Computed values

When monoclinic Ag2Ni3F8 (silver nickel fluoride) (space group C2/m) is calculated with r2SCAN+U, the Ag 4d PDOS per atom integrated over occupied states is 10, the centroid of the occupied Ag 4d PDOS (E_VBM = 0) is -0.57 eV, the Ni 3d PDOS per atom integrated over occupied states is 8.2, the centroid of the occupied Ni 3d PDOS (E_VBM = 0) is -2.78 eV, the F 2p PDOS per atom integrated over occupied states is 5.7 and the centroid of the occupied F 2p PDOS (E_VBM = 0) is -4.22 eV.

We ran DFT (r2SCAN) on hexagonal Hf4GaSiC2 (space group P-6m2) and found that its V/N is 15.8 Å^3/atom.

We ran DFT (r2SCAN) on monoclinic Sr3Y2UN6 (strontium yttrium uranium nitride) (space group C2/m) and found that its effective mass of electrons is 3.20 m_e.

When orthorhombic ZrCrB4 (zirconium chromium boride) (space group Pbam) is calculated with DFT (r2SCAN), the bulk modulus B is 247 GPa.

When rhombohedral intermetallic Sr3Ag7Ga2 (space group R-3m) is calculated with DFT (r2SCAN), the Vzz at the Ga nucleus is -3.72 ×10²¹ V/m², the asymmetry parameter of the electric field gradient at Ga is 0.00, the size of the Ga NMR quadrupolar coupling CQ is 15.4 MHz and the highest Ga NQR frequency is 7.69 MHz.

When C4H14N2O7S2Zn (space group P-1) is calculated with r2SCAN+rVV10, the C 2p PDOS per atom integrated over occupied states is 2.8, the centroid of the occupied C 2p PDOS (E_VBM = 0) is -6.00 eV, the O 2p PDOS per atom integrated over occupied states is 5.0, the centroid of the occupied O 2p PDOS (E_VBM = 0) is -3.68 eV, the S 3p PDOS per atom integrated over occupied states is 2.1 and the centroid of the occupied S 3p PDOS (E_VBM = 0) is -5.20 eV.

We ran r2SCAN+rVV10 on rhombohedral intermetallic Ba2RhCu2 (space group R-3m) and found that its imaginary part of the interband dielectric function at 0.5 eV is 53, its imaginary part of the interband dielectric function at 0.75 eV is 43, its imaginary part of the interband dielectric function at 1 eV is 25, its imaginary part of the interband dielectric function at 1.25 eV is 15, its imaginary part of the interband dielectric function at 1.5 eV is 10 and its imaginary part of the interband dielectric function at 2 eV is 9.0.

When orthorhombic CuSbF7 (space group Imma) is calculated with hybrid DFT (HSE06), the calculated band gap is 4.88 eV.

We ran DFT (r2SCAN) on HfCu6Al (space group Pmm2) and found that its mean Bader charge on hafnium atoms is 1.56 e, its mean Bader charge on copper atoms is -0.53 e and its mean Bader charge on aluminum atoms is 1.61 e.

When monoclinic Sr2CdPuO6 (strontium cadmium plutonium oxide) (space group P21/c) is calculated with r2SCAN shifted to the HSE06 gap, the index of refraction at 589 nm along a principal axis tilted 24° from a is 2.12, the RI at 589 nm (60° from the c axis) is 2.15 and the refractive index n along [010] at λ = 589 nm is 2.15.

We ran DFT (r2SCAN) on YHfZr2P4 (space group P2/m) (remark: metallic, and in good metals electrons carry most of the heat) and found that its Pugh ratio (K/G) is 1.65, its speed of sound (longitudinal) is 6.15 km s⁻¹, its shear wave velocity is 3.56 km s⁻¹, its vm is 3.95 km s⁻¹, its Debye temperature (ΘD) is 439 K and its minimum lattice thermal conductivity is 1.0 W m⁻¹ K⁻¹.

When (NH4)3Zr2(SO4)F9·2H2O (space group C2/m) is calculated with r2SCAN+rVV10, the electron effective mass m* (in-plane) is 36 m_e, the electron DOS effective mass is 17 m_e, the NC (300 K) is 1.8e+21 cm⁻³, the energy offset of the second conduction band from the first is 0.00 eV, the mh is 25 m_e and the in-plane effective mass of holes is 16 m_e.